Simulation summary

When the neutral gold interstitial (Au_i) in monoclinic tungsten diarsenide in C2/m (36-site supercell) is calculated with optB86b-vdW, the D(E) averaged from about 0.4 eV below to about 0.4 eV above EF is 0.386 states/eV per atom. When the neutral sulfur vacancy (VS) (site 2 of 4) in triclinic PtS4Se4Sn3 in P1 (24-site supercell) is calculated with OFR2, the calculated largest gap near EF is 0.241 eV and the calculated HOMO-LUMO energy gap ΔEHL is 0.241 eV. When VWGeSi3 in Amm2 is calculated with HISS+SOC, the D(E) averaged from about 0.4 eV below to about 0.4 eV above EF is 0.253 states/eV per atom. We ran WC on the neutral magnesium vacancy (VMg) in hexagonal Ba2Mg2OSb2 in P63/mmc (42-site supercell) (remark: doubtful: the moment doesn't fit the electron count, so bands are partly filled on this k-mesh) and found that its total magnetization of the cell is 0.984 μB and its largest local spin magnetic moment μ_spin is 0.213 μB. When an isolated sheet of monoclinic HfS2Te2Zr in C2/m (number of layers: 1) is calculated with LDA, the D(E) averaged from about 0.2 eV below to about 0.2 eV above EF is 0.146 states/eV per atom. We ran MS0 on sodium incorporated on the indium sublattice (NaIn) (6-fold site) in rhombohedral In3Se4 in R-3m (1/12 substitution) and found that its D(E) averaged from about 0.4 eV below to about 0.4 eV above EF is 0.099 states/eV per atom. We ran AM05 on a neutral La vacancy in Sr3La3ScSe8 in R-3m (30-atom cell, from the pure elements) (remark: doubtful: it includes the strain energy of another functional's geometry) and found that its formation enthalpy is 2.75 eV. When the (001) surface of monoclinic C2OTi4 in C2/m (9.2 Å thick film) is calculated with BEEF-vdW, the electron work function is 4.56 eV. We ran PBEsol on the (110) surface of Ba2MgSO6 in Fm-3m (8.2 Å film) and found that its EA is 3.86 eV. We ran PET-OMAD-S (machine-learned potential) on the (110) surface of tetragonal TiZn5Zr4 in P4/mmm (4.6 Å thick film) and found that its surface formation energy is 1.82 J/m^2. When the neutral indium vacancy (VIn) (site 2 of 2) in trigonal AlAs4GaIn2 in P3m1 (32-atom supercell, referenced to the pure elements) is calculated with PBEsol (remark: doubtful), the formation enthalpy is 2.60 eV. When Sn substituting for Al in YAlGeO5 in Pbam (1 in 4) is calculated with PBEsol, the ΔE_sub is 6.61 eV. When the (100) surface of tetragonal strontium lanthanum gallate in I4mm (9.6 Å thick film) is calculated with HSE12, the EA is 1.25 eV. When the (110) surface of Fe5O8 in C2/m (4.8 Å film) is calculated with r2SCAN, the ionization energy is 5.73 eV. We ran r2SCAN on the neutral oxygen vacancy (VO) (2-fold site) in pyrochlore mercury pyroantimonate (44-atom supercell, referenced to the pure elements) and found that its formation enthalpy is 3.47 eV. We ran r2SCAN+D3(BJ) on GaB3N2P2 in Cm and found that its D(E) averaged from about 0.4 eV below to about 0.4 eV above EF is 0.105 states/eV per atom. When the (110) surface of tetragonal HfNbPdTi in P4mm (9.2 Å thick film) is calculated with HSE06 (remark: doubtful: it includes the strain energy of another functional's geometry), the surface formation energy is 2.04 J/m^2. We ran HSE12s on an isolated sheet of triclinic AgO3Se in P-1 (number of layers: 1) (remark: doubtful: this k-mesh is coarse for a metal) and found that its ionization energy is 7.43 eV. When orthorhombic plutonium tribromide in Cmcm is calculated with LDA (VWN), the net magnetization is 1.25 μ_B/atom. We ran LDA on a neutral Ti interstitial in Cd2SnO4 in Pbam (28-atom cell, from the pure elements) (remark: doubtful: it includes the strain energy of another functional's geometry) and found that its formation enthalpy is 0.38 eV. We ran r2SCAN on neutral zinc on the gold site (ZnAu) (14-fold site) in tetragonal Au2Mg3Sc2Zn in P-4m2 (32-atom supercell, referenced to the pure elements) and found that its formation enthalpy is 1.04 eV. When Y substituting for K (site 1 of 2) in K3Ta2PbO9 in P-3m1 (1 in 6) is calculated with r2SCAN-L (remark: doubtful: it includes the strain energy of another functional's geometry), the ΔE_sub is -6.84 eV. When the (001) surface of orthorhombic Pt5RhTa6 in Immm (5.9 Å thick film) is calculated with SCAN+rVV10, the calculated band gap Eg is 0.00 eV. We ran PBEsol on tetragonal CrNiPt2 in P4/mmm and found that its D(E) averaged from about 0.4 eV below to about 0.4 eV above EF is 1.156 states/eV per atom, its electron spin polarization in an energy window around EF is 62.78 % and its largest local spin magnetic moment μ_spin is 2.521 μB.